DFT results

In2Al2ScY3N8 (space group P2/m, monoclinic) was studied in DFT (PBEsol) (remark: doubtful: the cell and its end members may not have kept one structure), where its energy of mixing from Y3Sc3In2N8 and Y3Al3In2N8 in the P2/m structure equals 13.02 meV/atom.